At the r2SCAN meta-GGA level, SnGeSe<sub>4</sub> (Cmmm) shows an average volume per atom of 25.8 Å³ per atom. At the PET-OMat-S (machine-learned potential) level, chromium titanium niobium nitride (CrTiNbN<sub>3</sub>) (P3m1) (ε<sub>biax</sub> = -1% in the (11-20) plane) shows an average volume per atom of 9.7 Å³ per atom. According to PET-OMat-S (machine-learned potential), WSi2C3 (P3m1) has an average volume per atom of 11.3 Å³ per atom. At the PET-OMat-S (machine-learned potential) level, GeSi<sub>3</sub> (P3m1) (ε<sub>biax</sub> = +1% in the (10-10) plane) shows an average volume per atom of 21.5 Å³ per atom. At the PET-MAD-S 1.6 (machine-learned potential) level, cubic Rb<sub>2</sub>AgSbCl<sub>6</sub> shows an average volume per atom of 30.0 Å³ per atom. At the r2SCAN meta-GGA level, barium tin titanium oxide (BaSnTi<sub>2</sub>O<sub>6</sub>) (Amm2) shows an average volume per atom of 12.9 Å³ per atom. According to PET-MAD-S 1.6+D3(BJ) (machine-learned potential), Cs<sub>2</sub>SnBr<sub>3</sub>I<sub>3</sub> (Fmm2) has an average volume per atom of 39.3 Å³ per atom. According to PET-OMat-S (machine-learned potential), Cu<sub>3</sub>In<sub>5</sub> intermetallic (Pm) (ε<sub>biax</sub> = -1.5% in the (001) plane) has an average volume per atom of 20.5 Å³ per atom. At the r2SCAN meta-GGA level, In<sub>4</sub>SnSiO<sub>10</sub> (Amm2) shows an average volume per atom of 13.2 Å³ per atom. At the EAM (force field) level, WTaCo<sub>6</sub> intermetallic (P-6m2) shows an average volume per atom of 12.2 Å³ per atom. At the PET-OMat-S (machine-learned potential) level, Be12Co (I4/mmm) (-1% biaxial strain in the (001) plane) shows an average volume per atom of 7.9 Å³ per atom. At the SevenNet-l3i5 (machine-learned potential) level, sodium tantalum niobium oxide (Na<sub>3</sub>TaNb<sub>2</sub>O<sub>9</sub>) (P-3m1) (ε<sub>biax</sub> = +2% in the (0001) plane) shows an average volume per atom of 13.1 Å³ per atom.